{"formula": "Ag2AlBSe4", "sg": "I-4", "case": "(100) surface, film 14.4 angstroms in thickness", "xc": "r2SCAN meta-GGA", "ionization potential [eV]": 5.8}
{"formula": "ordered Ge0.75Si0.25", "sg": "P2_1/m", "case": "(010) surface, film thickness: 11.8 Å, termination: H", "xc": "r2SCAN meta-GGA", "surface energy relative to the bulk and H2 molecules [J/m²]": 0.284}
{"formula": "ordered Ta0.25Nb0.75S2", "sg": "R-3m", "xc": "rVV10", "volume [Å³ per atom]": 20}
{"formula": "anticotunnite magnesium silicide", "case": "Ga_Si, 1 out of 16", "xc": "MS-PBEl", "density of states within about 0.4 eV of the Fermi level [states/eV per atom]": 0.219}
{"formula": "TaMo3CN3", "sg": "P3m1", "case": "Cl substituting for C, 1 in 4", "xc": "PET-OMAD-S (machine-learned potential)", "substitution energy [eV]": 3.0}
{"formula": "MoRu3Si2", "sg": "P4/mmm", "case": "Mn_Ru (13-fold site), 1 out of 12", "xc": "HSE06 hybrid DFT", "remark": "doubtful: the cell isn't fully relaxed", "density of states within about 0.4 eV of the Fermi level [states/eV per atom]": 0.303}
{"formula": "In4Al4N2AsP5", "sg": "Imm2", "xc": "PET-MAD-S 1.6 (machine-learned potential)", "volume [Å³ per atom]": 20}
{"formula": "CaCuAs", "sg": "P-62m", "case": "(10-10) surface, film 5.8 angstroms in thickness", "xc": "DFT (PBEsol)", "surface energy [J/m²]": 1.1}